the reaction Al(CH3CH(CH2)CH3)3Br* + ScBr2* → Al(CH3CH(CH2)CH3)2Br* + Sc(CH3CH(CH2)CH3)Br2* on Al/Sc-terminated Al3Sc(111) by rev-vdW-DF2 (remark: this method missed its lab check; the saddle is only one stage's, and another may be higher; DFT didn't follow the whole path) → energy barrier measured from the isolated adsorbed reactants 0.63 eV
AlN(10-10) (clean surface), surface N atom (bonded to 4 Al; 0.8 Å below the surface's top heavy atom; one of 6 alike) by r2SCAN ΔSCF on r2SCAN+rVV10 geometries (remark: its lab check passed, but had no case like this) → nitrogen 1s ionisation energy referred to the vacuum level and calibrated against one measured line 401.69 eV, ΔBE(N 1s) vs. the substrate peak 0.58 eV, initial-state N 1s chemical shift referenced to the substrate signal 0.43 eV, core-hole screening contribution to the N 1s BE shift relative to the substrate signal 0.15 eV
wurtzite Ga0.75Sc0.25N with La on 4.17% of the cation sites, stress-free, one quasi-random Ga34Sc12La2N48 cell, single domain by r2SCAN+rVV10 (remark: not checked against measurements) → elastic stiffness coefficient c11 (Voigt notation) 277 GPa, elastic stiffness coefficient c12 (Voigt notation) 139 GPa, elastic stiffness coefficient c13 (Voigt notation) 118 GPa, elastic stiffness coefficient c33 (Voigt notation) 250 GPa, elastic stiffness coefficient c44 (Voigt notation) 73 GPa
gas-phase ion-pair formation e⁻ + Al(iPr) → Al⁺ + iPr⁻ + e⁻ by ωB97M-V//ωB97X-D3(BJ) (remark: not checked against measurements) → thermochemical threshold E_th(0 K) 8.56 eV
a-InGaZnO4 with 6.9 OH/nm², reaction O-H* + O-Sn(NMe2)3* → (O)2Sn(NMe2)2* + HNMe2 (later ligand exchange; following O-H* + Sn(NMe2)4 → O-Sn(NMe2)3* + HNMe2; the grafted Sn is bonded to two O of the surface), 1.16 nm² surface cell by r2SCAN+rVV10 (remark: one patch of a glass that a learned potential made) → Bader charge on the reacting O atom in the transition state -1.28 e, Bader charge on the reacting H atom in the transition state 0.57 e, Bader charge on the reacting Sn atom in the transition state 2.28 e, Bader charge on the reacting N atom in the transition state -1.17 e
m-hafnia, rhodium interstitial defect (Rh_i), μ_tot(q = +4) = 1 μB, μ_tot(q = +3) = 0 μB by HSE06 hybrid DFT (remark: an unsure charge correction) → mass-weighted structural difference ΔQ = (Σ m_i ΔR_i²)^½ between charge states +4 and +3 1.79 amu^½ Å, largest atomic displacement between the +4 and +3 charge states 0.07 angstrom
Mo(CH2CHCH2)Cp(CO)2 adsorbed on Mo(110) precovered with 11.4 H per nm², surface cell area 1.75 nm² by RPBE//rev-vdW-DF2 (remark: the same calculation in rev-vdW-DF2 missed its lab check on clean surfaces; an adsorbed state may be short-lived) → chemisorption or physisorption energy (negative if bound) -0.31 eV
the aqueous cleavage of the Si-Br bond of Si(SiH3)3-Br (a cluster model of silicon after a halogen's etch) by acid hydrolysis with H3O⁺, 3 further explicit waters, etchant at 1 mol/L, associative path by PBE0-D3(BJ)/SMD//B3LYP-D4 (remark: this method missed its lab check; probably too high, as the hydronium must stay beside the bond) → Gibbs free energy change for forming the intermediate adduct from the separated reactants at 25 °C 62.8 kJ/mol, ΔG of the product complex vs. separated reactants (25 °C) 57.0 kJ/mol